First-principles data

Within DFT (r2SCAN), Cu$_3$La$_4$Si in Pm, No. 6 is found to have a formation energy per atom of -0.30 eV per atom. Sb$_4$Se$_3$Te$_3$ in Cm, No. 8 was studied in r2SCAN+D4, where its formation energy per atom equals -0.21 eV per atom. CdPd$_2$ScY$_4$ in I4/mcm, No. 140 was studied in DFT (r2SCAN), where its formation energy per atom equals -0.55 eV per atom. Experimentally, BaF6Si (R-3m) has a formation enthalpy of -2894 kJ/mol (298 K). BaF$_6$Si in R-3m, No. 166 was studied in r2SCAN+U, where its formation energy per atom equals -3.86 eV per atom. HfN$_4$Ti$_4$ in I4/m, No. 87 was studied in DFT (r2SCAN), where its formation energy per atom equals -1.76 eV per atom. Within r2SCAN+rVV10, PSbSnZn in Cc, No. 9 is found to have a formation energy per atom of -0.15 eV per atom. GaIn$_3$P$_4$ in P-43m, No. 215 was studied in r2SCAN+rVV10, where its formation energy per atom equals -0.37 eV per atom. Within r2SCAN+rVV10, LaAl5 in P6/mmm is found to have a formation energy per atom of -0.28 eV per atom. Al$_4$GdNd$_3$O$_{12}$ in Pm, No. 6 was studied in DFT (r2SCAN), where its formation energy per atom equals -3.59 eV per atom. Within hybrid DFT (HSE06), O$_7$Pr$_3$U in Cmcm, No. 63 is found to have a formation energy per atom of -3.58 eV per atom. Ge$_7$Ru$_3$ in Im-3m, No. 229 was studied in DFT (r2SCAN), where its formation energy per atom equals -0.16 eV per atom. LiSSb in P4/nmm, No. 129 was studied in HSE06+D3, where its formation energy per atom equals -0.81 eV per atom. Mg$_7$O$_{16}$TiV$_8$ in P-1, No. 2 was studied in hybrid DFT (HSE06), where its formation energy per atom equals -2.62 eV per atom. Within r2SCAN+rVV10, OsSSb in P2$_1$/c, No. 14 is found to have a formation energy per atom of -0.35 eV per atom. Within r2SCAN+rVV10, F$_5$LiSi in C2/c, No. 15 is found to have a formation energy per atom of -3.38 eV per atom. HfN$_2$Tm in P4/mmm, No. 123 was studied in DFT (r2SCAN), where its formation energy per atom equals -2.01 eV per atom. Within DFT (r2SCAN), B$_2$Fe$_3$Ni$_3$ in P2$_1$, No. 4 is found to have a formation energy per atom of -0.17 eV per atom. Within DFT (r2SCAN), Cu4BiP10 in R3m is found to have a formation energy per atom of -0.13 eV per atom. Within DFT (r2SCAN), B$_2$CoIr$_5$Mg$_2$ in P4/mbm, No. 127 is found to have a formation energy per atom of -0.43 eV per atom. Ni$_9$Sb$_2$Ta in Pmmn, No. 59 was studied in DFT (r2SCAN), where its formation energy per atom equals -0.15 eV per atom. O$_{64}$Sr$_{24}$TaV$_{15}$ in R3m, No. 160 was studied in DFT (r2SCAN), where its formation energy per atom equals -3.13 eV per atom. Within DFT (r2SCAN), CaO$_2$Sr in Pnma, No. 62 is found to have a formation energy per atom of -2.98 eV per atom. Within r2SCANh, MoO$_{32}$Te$_7$Zn$_8$ in C2, No. 5 is found to have a formation energy per atom of -1.34 eV per atom. Within DFT (r2SCAN), Ba2TaO4 in I4/mmm (no spin) is found to have a formation energy per atom of -3.06 eV per atom. PbS$_8$Zr$_4$ in R-3m, No. 166 was studied in DFT (r2SCAN), where its formation energy per atom equals -1.63 eV per atom. FePd4 in P4/mmm was studied in DFT (r2SCAN), where its formation energy per atom equals -0.13 eV per atom. Er$_3$InS$_6$ in Pnnm, No. 58 was studied in DFT (r2SCAN), where its formation energy per atom equals -1.97 eV per atom. Within DFT (r2SCAN), quaternary Heusler AlCoFeV is found to have a formation energy per atom of -0.34 eV per atom. Within DFT (r2SCAN), Al$_2$N$_4$SiZn in I-42m, No. 121 is found to have a formation energy per atom of -1.29 eV per atom. BiN$_{48}$Sc$_{15}$W$_{16}$ in R3, No. 146 was studied in r2SCANh, where its formation energy per atom equals -1.01 eV per atom. Within DFT (r2SCAN), H$_{48}$LiMn$_8$Na$_7$Sr$_8$ in Cm, No. 8 is found to have a formation energy per atom of -0.35 eV per atom. FeGeMg in P4/nmm, No. 129 was studied in DFT (r2SCAN), where its formation energy per atom equals -0.17 eV per atom.